Computed values

At the r2SCAN level, MnCo₅Al₂ (No. 123) shows a ΔEf of -0.33 eV/atom.
At the r2SCAN level, cubic SrF2 (Fm-3m) shows a compression modulus of 74 GPa. When SrF2 (Fm-3m) is measured, the bulk modulus is 69.87 GPa (fluorite, single crystal, from stiffness constants).
At the r2SCAN+rVV10 level, Bi₂MgTiO₆ (No. 14) shows a shear elastic modulus of 79 GPa and a tensile modulus of 205 GPa.
At the r2SCAN+rVV10 level, the (0001) facet of InSb₂Te₄ (No. 166) shows a work function of 4.66 eV.
According to r2SCAN, the (12-32) surface of W7Mo (R-3m) has a surface energy γ of 3.64 J m⁻².
According to r2SCAN, GdCuGa₂ (No. 63) has a volume per atom of 17.9 Å³/atom.
At the r2SCAN level, Cu₆₄F (No. 216) (spin-unpolarized) shows a ΔEf of 0.00 eV/atom.
According to r2SCAN, Ti2TaSe4 (C2/m) has a ΔEf of -1.09 eV/atom.